Simulation summary

Compound, Space group, Theory, Result
tetragonal intermetallic TiRhCuZn, No. 119, r2SCAN, DOS at EF 0.28 per eV per atom
rhombohedral PaOSeCl, No. 160, r2SCAN+rVV10, Pa-site Vzz 62.4 ×10²¹ V/m²; ηQ(Pa) 0.00; O-site Vzz -2.89 ×10²¹ V/m²; ηQ(O) 0.00; O NQCC (absolute value) 1.79 MHz; O NQR frequency ν_NQR (highest line) 0.536 MHz
rhombohedral intermetallic CaLa₃Ni₁₄, No. 160, r2SCAN, theoretical energy band gap 0.0 eV
orthorhombic MoP₂O₆(P₂O₇), No. 19, r2SCAN, NN P–O separation 1.45 Å; NN Mo–O separation 1.85 Å
tetragonal rubidium potassium tin chloride RbKSnCl₄, No. 107, r2SCAN+rVV10 shifted to the HSE06 gap, ordinary index no at 589 nm (E ⊥ c) 2.72; nc(589 nm) 1.84
Ti2PdAl, P4/mmm, r2SCAN, width of the photon-energy range with hyperbolic dispersion 0.00 eV; average interband dielectric loss factor ε″ over the 800–2500 nm band 37
monoclinic SrCuSbTe₃, No. 11, r2SCAN+rVV10, compression modulus 38 GPa
Rb2(H6TeO6)(SO4), P21/c, HSE06, theoretical energy band gap 5.5 eV